Na$_2$NiO$_2$ in R$\bar{3}$m by r²SCAN => softest optical mode frequency at q = 0 (negative if unstable) 58.66 1/cm
Ga2AlBP4 in Amm2, -4.5% uniaxial strain along [010] by GGA-PBEsol (remark: doubtful) => ⟨ε$_∞$⟩ 10.59, static refractive index n(0) averaged over directions 3.254
CdSnS$_2$ in P4/mmm by SevenNet-0 (machine-learned potential) => volume 22.9 A^3/atom
La$_3$O$_2$S in P$\bar{3}$m1, with the lattice vectors of La$_3$N$_2$S by GGA-PBEsol => phonon-induced electrical resistivity parallel to the basal plane at 300 K 34.63 micro-ohm cm, phonon-limited resistivity along the c axis at 300 K 23.50 micro-ohm cm, dimensionless electron–phonon coupling λ$_{el}$-ph 0.446, electron mean free path (EMFP) at 300 K 6.256 nm